crystal & space group & system & theory & remark & result \\
\hline
Cd$_4$SeTe$_3$ & C2/m, No. 12 & - & r2SCAN & - & heat of formation -0.45 eV/atom \\
SnGeO$_4$ & Cmmm, No. 65 & +2% (001) biaxial strain, out-of-plane dimension fixed & PET-OMat-S (machine-learned potential) & - & elastic strain energy 9.847 meV per atom; mean in-plane stress σ$_∥$ (positive = tensile) 6.586 GPa \\
WS$_2$ & - & 2D sheet & PBE & - & calculated energy band gap 1.82 eV \\
TaW & Cmmm & - & rev-vdW-DF2 & - & lowest zone-center optical phonon frequency (negative if imaginary) 137.9 cm-1 \\
InBN$_2$ & R3m, No. 160 & under 10 GPa & r2SCAN & - & hole conductivity effective mass (directional harmonic mean) 0.423 m_0 \\
Li2Fe3TeO8 & P63mc & +2.25% biaxial strain in the (0001) plane & PBE & - & unit-cell edge length a 6.089 angstrom; cell length c 9.736 angstrom; density ρ 4.642 g cm⁻³; average nearest-neighbor distance 1.976 angstrom; minimum first-shell coordination distance d$_{min}$ of Fe 1.983 angstrom; maximum distance from Fe to its first-shell neighbors 2.154 angstrom \\
Li4GeS3O & Cmc21 & - & r2SCAN & doubtful: it includes the strain energy of another functional's geometry & heat of formation -1.36 eV/atom \\
RuPdNi$_2$Ge$_4$ & Pm, No. 6 & - & PBEsol & - & unit-cell edge length a 5.678 angstrom; length of lattice vector b 3.221 angstrom; cell length c 6.210 angstrom; density ρ 8.997 g cm⁻³; average nearest-neighbor distance 2.399 angstrom; β angle of the conventional unit cell 90.21 degrees \\